Calculated properties

compound, system, functional, remark, result
amorphous In-Ga-Zn-O (In:Ga:Zn = 1:1:4), "O atom (of a hydroxyl; neighbours Ga at 1.90 Å (which has 4 O), Zn at 2.04 Å (4 O); H at 0.981 Å; 0.98 Å from the defect) at interstitial H (charge +1; as a hydroxyl; nearest metals Ga at 2.4 Å, Zn at 2.6 Å, In at 2.6 Å, Ga at 3.1 Å and Ga at 3.5 Å), spectral broadening 1 eV, measured ZnO peak used as the energy calibration standard", LAK with a full core hole on r²SCAN geometries, not checked against measurements; a learned potential made the glass, O K-edge absorption cross section at the 1st of 3 peaks 1.06 Mb; O K-edge XAS peak cross-section (peak 2 of 3) 1.61 Mb; O K-edge absorption cross section at the 3rd of 3 peaks 0.38 Mb
low-density amorphous structure of InGaZnO4 at 5.24 grams per cubic centimetre, "mean spectrum of 8 random O atoms, defect-free quenched configuration #4, spectral broadening 1 eV, measured ZnO peak used as the energy calibration standard", r²SCAN with a full core hole, not checked against measurements; a learned potential made the glass, height of the only peak in the O K-edge absorption cross-section 0.97 Mb
amorphous In-Ga-Zn-O (In:Ga:Zn = 3:1:1), "O atom (neighbours Zn at 1.96 Å (which has 4 O), Zn at 2.01 Å (4 O), Zn at 2.03 Å (4 O), Zn at 2.05 Å (4 O)), defect-free quenched configuration #4, spectral broadening 1 eV, measured ZnO peak used as the energy calibration standard", r²SCAN with half a core hole, not checked against measurements; a learned potential made the glass, O K-edge absorption cross section at the 1st of 2 peaks 1.49 Mb; O K-edge XAS peak cross-section (peak 2 of 2) 0.49 Mb
amorphous In-Ga-Zn-O (In:Ga:Zn = 2:2:1), "O atom (neighbours Zn at 1.94 Å (which has 4 O), Ga at 1.98 Å (5 O), Ga at 2.00 Å (5 O), In at 2.36 Å (6 O)), defect-free quenched configuration #4, spectral broadening 1 eV, measured ZnO peak used as the energy calibration standard", r²SCAN with a full core hole, not checked against measurements; a learned potential made the glass, height of the only peak in the O K-edge absorption cross-section 1.78 Mb
amorphous indium zinc oxide with an atomic In:Zn ratio of 1:1, "O atom (neighbours Zn at 1.93 Å (which has 4 O), In at 2.08 Å (5 O), Zn at 2.12 Å (4 O), In at 2.24 Å (6 O); 2.93 Å from the defect) at an O vacancy (charge +2; the missing O was bonded to 1 In and 3 Zn; nearest metals Zn at 2.3 Å, Zn at 2.3 Å, Zn at 2.5 Å, In at 2.5 Å and Zn at 3.0 Å), spectral broadening 1 eV, measured ZnO peak used as the energy calibration standard", LAK with a full core hole on r²SCAN geometries, not checked against measurements; a learned potential made the glass, O K-edge absorption cross section at the 1st of 3 peaks 0.86 Mb; O K-edge XAS peak cross-section (peak 2 of 3) 0.64 Mb; O K-edge absorption cross section at the 3rd of 3 peaks 0.52 Mb
amorphous In-Ga-Zn-O (In:Ga:Zn = 1:2:1), "O atom (neighbours Ga at 1.89 Å (which has 4 O), In at 2.14 Å (6 O), In at 2.18 Å (5 O), In at 2.47 Å (6 O)), defect-free quenched configuration #4, spectral broadening 1 eV, measured ZnO peak used as the energy calibration standard", LAK with a full core hole on r²SCAN geometries, not checked against measurements; a learned potential made the glass, O K-edge absorption cross section at the 1st of 2 peaks 0.98 Mb; O K-edge XAS peak cross-section (peak 2 of 2) 0.93 Mb
amorphous In-Ga-Zn-O (In:Ga:Zn = 5:1:3), "O atom (neighbours Zn at 1.96 Å (which has 4 O), Zn at 2.09 Å (5 O), In at 2.16 Å (6 O), In at 2.18 Å (6 O)), defect-free quenched configuration #1, spectral broadening 1 eV, measured ZnO peak used as the energy calibration standard", LAK with a full core hole on r²SCAN geometries, not checked against measurements; a learned potential made the glass, O K-edge absorption cross section at the 1st of 2 peaks 1.11 Mb; O K-edge XAS peak cross-section (peak 2 of 2) 0.90 Mb
Ga2O3 in the amorphous phase, "O atom (neighbours Ga at 1.82 Å (which has 4 O), Ga at 1.83 Å (4 O), Ga at 1.85 Å (4 O)), defect-free quenched configuration #3, spectral broadening 1 eV, measured ZnO peak used as the energy calibration standard", r²SCAN with a full core hole, not checked against measurements; a learned potential made the glass, height of the only peak in the O K-edge absorption cross-section 1.44 Mb
amorphous In-Ga-Zn oxide (In:Ga:Zn = 2:1:2), "O atom (neighbours Zn at 1.93 Å (which has 4 O), In at 2.09 Å (5 O), In at 2.14 Å (6 O); 2.01 Å from the defect) at an O vacancy (charge +2; the missing O was bonded to 2 In and 2 Zn; nearest metals Zn at 1.8 Å, In at 2.3 Å, Zn at 2.9 Å, In at 2.9 Å and Zn at 3.2 Å), 1 eV broadening, energy scale calibrated to ZnO's measured peak", LAK with a full core hole on r²SCAN geometries, not checked against measurements; a learned potential made the glass, O K-edge absorption cross section at the 1st of 6 peaks 0.90 Mb; O K-edge XAS peak cross-section (peak 2 of 6) 0.74 Mb; O K-edge absorption cross section at the 3rd of 6 peaks 0.68 Mb; O K-edge XAS intensity at the top of peak 4 of 6 (as a cross section) 0.58 Mb; O K-edge XAS intensity at the top of peak 5 of 6 (as a cross section) 0.50 Mb; O K-edge XAS intensity at the top of peak 6 of 6 (as a cross section) 0.35 Mb
amorphous In-Ga oxide (In:Ga = 3:1), "O atom (neighbours Ga at 1.84 Å (which has 4 O), Ga at 1.87 Å (5 O), In at 2.22 Å (6 O)), defect-free, quenched sample 4, 1 eV broadening, energy scale calibrated to ZnO's measured peak", LAK with a full core hole on r²SCAN geometries, not checked against measurements; a learned potential made the glass, O K-edge absorption cross section at the 1st of 3 peaks 0.97 Mb; O K-edge XAS peak cross-section (peak 2 of 3) 0.90 Mb; O K-edge absorption cross section at the 3rd of 3 peaks 0.78 Mb
amorphous In-Ga-Zn-O (In:Ga:Zn = 1:3:2), "O atom (neighbours Ga at 1.90 Å (which has 5 O), Ga at 1.94 Å (4 O), Zn at 2.18 Å (4 O), In at 2.25 Å (5 O); 1.91 Å from the defect) at an O vacancy (charge +2; the missing O was bonded to 3 Ga; nearest metals Ga at 1.9 Å, Ga at 1.9 Å, Ga at 2.4 Å, Zn at 2.7 Å and Zn at 3.1 Å), spectral broadening 1 eV, measured ZnO peak used as the energy calibration standard", r²SCAN with a full core hole, not checked against measurements; a learned potential made the glass, O K-edge absorption cross section at the 1st of 3 peaks 1.32 Mb; O K-edge XAS peak cross-section (peak 2 of 3) 0.79 Mb; O K-edge absorption cross section at the 3rd of 3 peaks 0.58 Mb
amorphous In-Ga-Zn-O (In:Ga:Zn = 10:1:1), "O atom (of a hydroxyl; neighbours In at 2.11 Å (which has 6 O), In at 2.13 Å (6 O); H at 0.973 Å; 0.97 Å from the defect) at interstitial H (charge +1; as a hydroxyl; nearest metals In at 2.6 Å, In at 2.6 Å, Ga at 2.7 Å, In at 3.1 Å and Zn at 3.2 Å), spectral broadening 1 eV, measured ZnO peak used as the energy calibration standard", r²SCAN with a full core hole, not checked against measurements; a learned potential made the glass, O K-edge absorption cross section at the 1st of 2 peaks 1.38 Mb; O K-edge XAS peak cross-section (peak 2 of 2) 0.41 Mb
amorphous In-Ga-Zn-O (In:Ga:Zn = 1:1:2), "O atom (neighbours Zn at 1.94 Å (which has 4 O), Zn at 2.10 Å (5 O), In at 2.18 Å (5 O), In at 2.30 Å (6 O)), defect-free quenched configuration #3, spectral broadening 1 eV, measured ZnO peak used as the energy calibration standard", r²SCAN with half a core hole, not checked against measurements; a learned potential made the glass, O K-edge absorption cross section at the 1st of 2 peaks 0.87 Mb; O K-edge XAS peak cross-section (peak 2 of 2) 1.38 Mb
amorphous In-Ga-Zn oxide (In:Ga:Zn = 4:1:1), "O atom (neighbours Ga at 1.81 Å (which has 4 O), In at 2.18 Å (6 O), In at 2.20 Å (5 O); 2.52 Å from the defect) at an O vacancy (charge +2; the missing O was bonded to 3 In and 1 Ga; nearest metals In at 2.2 Å, Ga at 2.2 Å, In at 2.4 Å, In at 2.7 Å and Zn at 3.0 Å), 1 eV broadening, energy scale calibrated to ZnO's measured peak", r²SCAN with a full core hole, not checked against measurements; a learned potential made the glass; includes a lasting rearrangement of the glass, O K-edge absorption cross section at the 1st of 3 peaks 0.89 Mb; O K-edge XAS peak cross-section (peak 2 of 3) 0.92 Mb; O K-edge absorption cross section at the 3rd of 3 peaks 0.36 Mb
amorphous In-Ga-Zn-O (In:Ga:Zn = 4:2:3), "O atom (neighbours Ga at 1.90 Å (which has 3 O), In at 2.07 Å (5 O), In at 2.33 Å (6 O), In at 2.40 Å (5 O); 2.42 Å from the defect) at an O vacancy (charge 0; the missing O was bonded to 2 In and 1 Ga; nearest metals Ga at 1.6 Å, In at 1.8 Å, In at 1.9 Å, In at 3.1 Å and Ga at 3.3 Å), spectral broadening 1 eV, measured ZnO peak used as the energy calibration standard", LAK with a full core hole on r²SCAN geometries, not checked against measurements; a learned potential made the glass, O K-edge absorption cross section at the 1st of 3 peaks 1.02 Mb; O K-edge XAS peak cross-section (peak 2 of 3) 0.92 Mb; O K-edge absorption cross section at the 3rd of 3 peaks 0.34 Mb
amorphous In-Ga-Zn-O (In:Ga:Zn = 2:1:1), "O atom (neighbours Ga at 1.88 Å (which has 5 O), Zn at 1.95 Å (5 O), In at 2.06 Å (5 O)), defect-free quenched configuration #2, spectral broadening 1 eV, measured ZnO peak used as the energy calibration standard", r²SCAN with a full core hole, not checked against measurements; a learned potential made the glass, O K-edge absorption cross section at the 1st of 3 peaks 1.05 Mb; O K-edge XAS peak cross-section (peak 2 of 3) 0.59 Mb; O K-edge absorption cross section at the 3rd of 3 peaks 0.72 Mb
amorphous indium zinc oxide with an atomic In:Zn ratio of 1:3, "O atom (neighbours Zn at 1.93 Å (which has 4 O), Zn at 2.08 Å (4 O), In at 2.13 Å (4 O), In at 2.48 Å (6 O); 1.81 Å from the defect) at an O vacancy (charge +2; the missing O was bonded to 4 In; nearest metals In at 2.2 Å, In at 2.5 Å, In at 2.6 Å, In at 2.6 Å and Zn at 2.9 Å), spectral broadening 1 eV, measured ZnO peak used as the energy calibration standard", r²SCAN with half a core hole, not checked against measurements; a learned potential made the glass, O K-edge absorption cross section at the 1st of 2 peaks 1.21 Mb; O K-edge XAS peak cross-section (peak 2 of 2) 0.43 Mb
amorphous indium gallium oxide with an atomic In:Ga ratio of 1:1, "O atom (neighbours Ga at 1.88 Å (which has 5 O), Ga at 2.02 Å (5 O), In at 2.20 Å (6 O), In at 2.23 Å (5 O)), defect-free quenched configuration #2, spectral broadening 1 eV, measured ZnO peak used as the energy calibration standard", r²SCAN with half a core hole, not checked against measurements; a learned potential made the glass, O K-edge absorption cross section at the 1st of 3 peaks 0.98 Mb; O K-edge XAS peak cross-section (peak 2 of 3) 1.17 Mb; O K-edge absorption cross section at the 3rd of 3 peaks 1.12 Mb